amorphous Si3N4 with 4.3 NH2 and 4.3 NH per nm², carrying the product of N-H* + RuCp2 → N-Ru(C5H5)* + CpH, reaction Ru(C5H5)* + H2 → RuH* + CpH, 1.16 nm² surface unit cell, gas-phase pressure of 10 Pa by transition-state theory on rev-vdW-DF2//r2SCAN+rVV10 (remark: not checked against measurements; from a constrained structure, not a true saddle; its edge-sharing tetrahedra may be unusually reactive; one patch of a glass that a learned potential made; the reference surface relaxed to a lower form; the slab has a lower form; the surface rearranged as it relaxed; with estimated vibrations) -> log10 of the net turnover frequency in s⁻¹ at 150 °C, neglecting competing reactions -26.9, log10 of the net turnover frequency in s⁻¹ at 250 °C, neglecting competing reactions -20.5, log10 of the net turnover frequency in s⁻¹ at 350 °C, neglecting competing reactions -16.1, log10 of the net turnover frequency in s⁻¹ at 450 °C, neglecting competing reactions -13.0
clean (110) surface of tungsten, reaction HfCl4 → HfCl3* + Cl* at a full inhibitor layer of bis(dimethylamino)dimethylsilane (bound by SiMe2(NMe2)2 → SiC4H12N* + C2H6N*; 1.3 per nm²), less one molecule per cell,, 1.48 nm² surface unit cell, gas-phase pressure of 10 Pa by transition-state theory on r2SCAN+rVV10 (remark: not checked against measurements; the product can fall back, so it assumes a further step that takes 1 s; with estimated vibrations) -> log10 of the net turnover frequency in s⁻¹ at 150 °C, neglecting competing reactions -1.1, log10 of the net turnover frequency in s⁻¹ at 250 °C, neglecting competing reactions -0.8, log10 of the net turnover frequency in s⁻¹ at 350 °C, neglecting competing reactions -0.6